First-principles data

## Li<sub>2</sub>SnI<sub>4</sub> in P-1, neutral iodine-site vacancy (V<sub>I</sub>) (5-fold site), 35-atom host supercell
MGGAC results
net spin moment of the cell: 1.019 μB
largest spin moment on one atom: 0.258 μB

## Cu<sub>2</sub>SiS<sub>3</sub> in Cmc2<sub>1</sub>, (1 0 0) facet, 16.2-Å-thick slab
HSEsol results
ionization energy: 5.92 eV